First-principles data

Ga$_4$In$_2$PSb$_5$ in P3m1, #156
functional: DFT (r2SCAN)
remark: without LO-TO splitting
ω$_{max}$(Γ): 342 cm⁻¹

YAu$_2$Si$_2$ in I4/mmm, #139, strained +6.75% in shear between [110] and [001]
functional: DFT (LDA)
remark: without LO-TO splitting
ω$_{max}$(Γ): 511 cm⁻¹

LiAgTaNbO6 in R3
functional: v2-sregTM
remark: doubtful
conduction-band effective mass: 1.72 mₑ

NaLi$_2$YP$_2$ in P-3m1, #164
functional: DFT (LDA)
theoretical bandgap: 0.27 eV

PbCd$_3$Se$_2$Te$_2$ in Amm2, #38
functional: PET-MAD-S 1.6 (machine-learned potential)
lowest zone-center optical phonon frequency (negative if imaginary): 20.87 cm⁻¹

Ag$_6$TeS$_6$ in R-3m, #166
functional: DFT-PBEsol
volume: 20.2 A^3/atom

MgPb$_2$I$_6$ in C2/m, #12, -1.5% [010] uniaxial strain
functional: optB88-vdW
volume: 41.0 A^3/atom

LaIr$_2$In$_2$ in I4/mmm, #139
functional: WC
density of electronic states g(E) within roughly 0.2 eV on either side of the Fermi level: 0.539 states/eV per atom